With r2SCAN meta-GGA, we obtain for substitutional Ga on the Ti site in Ruddlesden–Popper Sr$_3$Ti$_2$O$_7$ (1 in 8) (remark: doubtful: the moment doesn't fit the electron count, so bands are partly filled on this k-mesh) a total magnetic moment per cell of 0.811 Bohr magnetons and a largest local magnetic moment (spin contribution) of 0.104 Bohr magnetons.